r2SCAN-D4/SMD//B3LYP-D4 gives the oxidation of the Si–Ge bond in the SiGe cluster model Si(OH)₂F-GeH₃ by HO₂⁻ in water (3 more waters included explicitly, 1 mol dm⁻³ etchant, oxidation proceeds stepwise) (remark: this method missed its lab check; the change with temperature is unreliable; the vibrations don't confirm a saddle; ωB97M-V's barriers for Ge and SiGe are far above those from measured etch rates) a log10 of the Eyring rate constant per bond (s⁻¹) at 80 °C and 1 M etchant of 8.3. rev-vdW-DF2 predicts that Rh(hfac)(CO)2 adsorbed on Rh(211) precovered with 4.5 Si per nm² (1.78 nm² cell, hfac: hexafluoroacetylacetonate) has a net atoms-in-molecules (AIM) charge of the adsorbate of -2.43 e, a ΔΦ_ads of 0.40 eV and a maximum harmonic vibrational wavenumber of the adsorbate of 2996 cm^-1. PBEsol on HSE06 geometries gives the vacancy-tungsten pair (V_{Zr}–W_{Hf}) in hafnium zirconate [Pc] (polar orthorhombic phase, Hf and Zr in alternate (001) planes, charge -3, spin 1/2, about C1 symmetry, nucleus: Zr with 7 O at 2.04 to 2.25 Å, 3.47 Å from the atom with the most spin) (remark: hardly checked against measurements for such a metal; the isotropic part is numerically unsure by about 3 MHz; the isotropic part lacks core polarization) a ⁹¹Zr isotropic hyperfine coupling constant of -16.3 MHz. r2SCAN+rVV10 predicts that the reaction SnH4(g) → SnH3* + H* (dissociative adsorption) at the two atoms of the upper terrace's last dimer (bare Si and bare Si) on clean Si(001)-2×1 with rebonded SB steps (4.73 nm² cell) (remark: not checked against measurements; the steps were kept buckled, though a level form with spins is lower in some methods) has a reaction energy from separated reactants to product of -2.46 eV. r2SCAN+rVV10 predicts that isolated Co(ads) at step B (triangular microfacet) of Au(111) has an energy change for attachment to the step from the lower terrace, relative to the terrace site of -0.783 eV. CCSD(T)//ωB97X-D3(BJ) gives the gas-phase dissociation GeMe2(tBu) → GeMe(tBu) + CH3 (remark: not checked against measurements) a ΔE_diss(0 K) of 2.14 eV. scalar-relativistic LDA predicts that a neutral Lu atom interacting with a neutral Pb atom in vacuum (lowest-energy spin-unrestricted solution found) (remark: unlike r2SCAN's) has a number of spin-up minus spin-down electrons with the atoms 2.6 Å apart of 1. PBEsol predicts that polar orthorhombic (Pca21) Hf0.5Zr0.5O2 (clamped to the polar phase's (011) plane at +2% biaxial strain, in its own lowest orientation, one quasi-random Hf16Zr16O64 cell) (remark: not checked against measurements) has a theoretical band gap of 3.99 eV. rev-vdW-DF2 predicts that HCOOH* to HCO* + OH* conversion on a chd-precovered Ru(0001) surface (1.9 chd per nm²) (1.59 nm² cell, chd: 1,3-cyclohexadiene) (remark: not checked against measurements; an adsorbed state may be short-lived) has a reaction energy at infinite separation of the adsorbed species of -0.60 eV. r2SCAN+rVV10 gives adsorbed N₂H₄ on rutile TiO₂(110) after fluorination to 5.2 terminal plus 5.2 bridging F per nm² (undissociated, 0.87 molecules/nm²) (remark: the surface is metastable, as it has a lower form) a shortest N_ads–Ti_surf bond distance of 2.22 Å, a smallest H-acceptor separation among adsorbate-donated N-H···F hydrogen bonds of 2.03 Å, a largest change in d(N–N) from the free to the adsorbed molecule of -0.011 Å and a largest change in d(N–H) from the free to the adsorbed molecule of 0.009 Å. DD-PBE0 on HSE06 geometries gives zirconium-site barium in monoclinic zirconium(IV) oxide [P2₁/c] (q = -1, S = 1/2, approximately C1 symmetry) (remark: this charge is never the stable one) a combined contribution of all barium atoms to the net spin magnetisation of 0.02 electrons, a combined contribution of all oxygen atoms to the net spin magnetisation of 1.00 electrons and a combined contribution of all zirconium atoms to the net spin magnetisation of -0.03 electrons. HSE06-D3(BJ)//r2SCAN+rVV10 gives the reaction La* + 3 Cl* + 3 Hdmae(g) → La vacancy + La(dmae)3(g) + 3 HCl(g) (dmae = 2-dimethylaminoethoxide) at a top La atom (originally bonded to 8 Cl) on LaCl₃ (101̄0) surface (lateral cell area of 1.96 nm²) (remark: r2SCAN+rVV10 missed its lab check on which materials etch) an overall ΔE per removed atom of 5.65 eV.